Task: estimate the PET-MAD-S 1.6 (machine-learned potential) result for TiTaVSi6 in P2.
Answer: Hill shear modulus 134.5 GPa, E_VRH 314.2 GPa, Poisson's ratio νH in the Hill approximation 0.168, aggregate compressional wave velocity VP 7.420 km s⁻¹, aggregate shear-wave velocity VS 4.687 km s⁻¹ and Debye characteristic temperature from elastic data 644.7 K

Task: estimate the PBEsol result for ordered SnTe1.5Se0.5 in R-3m.
Answer: Hill shear modulus 9.29 GPa, E_VRH 25.17 GPa, elastic constant C11 48.46 GPa, elastic constant C12 34.95 GPa, elastic constant C13 15.05 GPa and elastic constant C33 39.51 GPa

Q: What does rigid-ion Morse (force field) give for Mg4GeSiO8 in I-4?
A: The Hill shear modulus is 33.19 GPa, the E_VRH is 90.67 GPa, the elastic constant C11 is 127.3 GPa, the elastic constant C12 is 90.58 GPa, the elastic constant C13 is 113.1 GPa and the elastic constant C33 is 167.1 GPa.

Q: What does PET-MAD-S 1.6 (machine-learned potential) give for In2Ga2As3Sb in Pm?
A: The Hill shear modulus is 29.00 GPa, the E_VRH is 73.79 GPa, the Poisson's ratio νH in the Hill approximation is 0.272, the Vickers hardness predicted by an empirical model is 4.379 GPa, the aggregate compressional wave velocity VP is 4.107 km s⁻¹ and the aggregate shear-wave velocity VS is 2.298 km s⁻¹.

Task: estimate the PET-OMat-S (machine-learned potential) result for CdMg2CuO4 in Pm.
Answer: Hill shear modulus 24.21 GPa, E_VRH 67.42 GPa, Poisson's ratio νH in the Hill approximation 0.392, aggregate compressional wave velocity VP 5.492 km s⁻¹, aggregate shear-wave velocity VS 2.313 km s⁻¹ and Debye characteristic temperature from elastic data 329.2 K

Q: What does PET-MAD-S 1.6 (machine-learned potential) give for ScGaAl2N4 in Pm?
A: The Hill shear modulus is 88.73 GPa and the E_VRH is 229.0 GPa.

Task: estimate the PET-OMAD-S (machine-learned potential) result for W2ReO9 in Cmmm.
Answer: Hill shear modulus 112.7 GPa and E_VRH 280.3 GPa

Task: estimate the LDA result for B1 InN.
Answer: Hill shear modulus 108.8 GPa, E_VRH 271.7 GPa, elastic constant C11 297.6 GPa, elastic constant C12 120.9 GPa and elastic constant C44 125.1 GPa

Q: What does SevenNet-0 (machine-learned potential) give for PdFeZn2 in P4/mmm (remark: doubtful: it relaxed to a cell whose proportions differ from the given one's by over 8%)?
A: The Hill shear modulus is 31.81 GPa, the E_VRH is 88.25 GPa, the elastic constant C11 is 228.6 GPa, the elastic constant C12 is 90.52 GPa, the elastic constant C13 is 115.7 GPa and the elastic constant C33 is 126.5 GPa.

Task: estimate the r2SCAN result for Ga2AlSb3 in C2221.
Answer: Hill shear modulus 33.88 GPa, E_VRH 84.12 GPa, Poisson's ratio νH in the Hill approximation 0.241, Vickers hardness predicted by an empirical model 5.116 GPa and aggregate compressional wave velocity VP 4.430 km s⁻¹

Q: What does LDA give for InBAl2Sb4 in Pm?
A: The Hill shear modulus is 31.72 GPa and the E_VRH is 81.04 GPa.

Q: What does r2SCAN give for 3C-GaP?
A: The Hill shear modulus is 56.01 GPa, the E_VRH is 139.2 GPa, the elastic constant C11 is 142.9 GPa, the elastic constant C12 is 64.05 GPa and the elastic constant C44 is 70.84 GPa.
When it is measured, the shear modulus is 58 GPa (zincblende, isotropic polycrystal average), the Young's modulus is 139 GPa (polycrystal, 298 K), the C11 is 141 GPa, the C12 is 62 GPa (cubic) and the C44 is 70.33 GPa (single crystal, 300 K).